CH₃CH(CH₃)NH adsorbed on the Si-terminated CoSi₂(111) surface by rev-vdW-DF2 (remark: this method missed its lab check) -> ΔE_f (vs. CH₄(g), NH₃(g), H₂(g)) 0.89 eV
one gallium atom on an unsupported 1H-NbS₂ monolayer with a pair of sulfur vacancies stacked directly above one another in the two faces by RPBE on rev-vdW-DF2 geometries (remark: not checked against measurements) -> activation energy for penetration of the sheet from the site where it lands 1.53 eV
SiH₃* → SiH₂* + H* on W(110) by optB88-vdW//rev-vdW-DF2 (remark: the same calculation in rev-vdW-DF2 missed its lab check) -> reaction barrier measured from the adsorbed reactant 0.05 eV
gas-phase dissociation Ta(NtBu)Br2 → Ta(NtBu)Br + Br by PBE0-D3(BJ)//ωB97X-D3(BJ) (remark: not checked against measurements; a ground state's spin is unsure) -> 0 K bond dissociation energy 4.68 eV
tantalum nitride (P6̄m2), suspended 0.99 nm diameter [101̄0]-oriented nanowire, 36 atoms per repeat, as Ta18N18 by RPBE on rescaled r2SCAN geometries (remark: another spin state competes) -> max. site magnetic moment 0.37 μ_B, algebraically smallest magnetic moment on any atom (largest moment defined as positive) -0.12 μ_B, summed site magnetic moments Σm_i per 36-atom cell 0.56 μ_B
free pair of neutral aluminum and silver atoms, lowest electronic state found, relative to the separate atoms by scalar-relativistic Hartree-Fock (remark: not checked against measurements) -> pair potential V(r) at r = 0.5 Å 1161.3 eV, pair potential V(r) at r = 0.6 Å 663.7 eV, pair potential V(r) at r = 0.7 Å 405.6 eV, pair potential V(r) at r = 0.8 Å 258.4 eV, pair potential V(r) at r = 0.9 Å 164.2 eV, pair potential V(r) at r = 1 Å 103.5 eV
Fd-3m Ge_(1−x)Sb_x with x = 0.781% (3.4×10²⁰ substitutional Sb atoms per cm³), periodic array of neutral dopants, at the undoped r2SCAN lattice, no spin-orbit coupling, conduction band edge taken at L by LAK on r2SCAN geometries (remark: the same calculation in HSE06 missed its lab check; the sampled k-points may miss some valleys) -> optical band gap widening (undoped host, same electron concentration, jellium background) 0.256 eV, optical mass of the pristine host at the same free-electron density with compensating jellium 0.158 m₀, unscreened ħω_p (undoped host, same electron count, jellium background) 1.73 eV
GaF₃ in the amorphous phase, reaction Ga(CH3)3* → Ga vacancy + Ga(CH3)3(g) at a top Ga atom (originally bonded to 5 F), 1.39 nm² cell by rev-vdW-DF2//r2SCAN+rVV10 (remark: not checked against measurements; a state may be metastable; one site of one small amorphous model) -> energy to desorb the etch product 1.95 eV
In-Ga-Zn oxide (amorphous, 5:1:6 metal atomic ratio), Zn atom (neighbours O at 1.91, 1.94, 1.96 and 2.37 Å; nearest metal Zn at 2.72 Å; 3.84 Å from the defect) at an O vacancy holding one H (charge 0; as H on metal; the missing O was bonded to 3 In and 1 Zn; nearest metals Zn at 1.9 Å, In at 2.5 Å, Zn at 2.6 Å, In at 2.6 Å and In at 2.8 Å) by LAK on r2SCAN geometries (remark: not checked against measurements; a learned potential made the glass; the structure isn't a minimum in HSE06; it may ionize in a larger cell; the isotropic part lacks core polarization; this form is never the stable one in HSE06) -> isotropic HFCC of ⁶⁷Zn 116 MHz, principal value of A(⁶⁷Zn) with the smallest magnitude 110 MHz, zinc-67 principal hyperfine parameter A of intermediate magnitude 112 MHz, largest-magnitude principal value of the ⁶⁷Zn hyperfine tensor 126 MHz
Bi-doped 3C-SiC (F-43m, 7.6×10²⁰ cm⁻³, 1.56% of Si sites substituted), periodic array of neutral dopants, at the undoped r2SCAN lattice, no spin-orbit coupling by TASK on r2SCAN geometries (remark: not checked against measurements) -> number of free electrons donated by each dopant atom 1
gas-phase dissociative electron attachment e⁻ + AlCl2(hfac) → AlCl2⁻ + hfac, hfac: hexafluoroacetylacetonato by r2SCAN-D4//ωB97X-D3(BJ) (remark: not checked against measurements) -> thermochemical onset at 0 K 3.71 eV
orthorhombic antipolar Hf₀.₅Zr₀.₅O₂ (space group No. 61, Pbca) containing lanthanum on 6.25% of its cation sites and charge-balancing oxygen vacancies on 1.56% of its O sites, clamped to the polar phase's (111) plane at 0% biaxial strain, in its own lowest orientation, one quasi-random Hf15Zr15La2O63 cell by r²SCAN (remark: not checked against measurements) -> energy relative to the polar o-phase (Pca2_1) film -6.4 meV per formula unit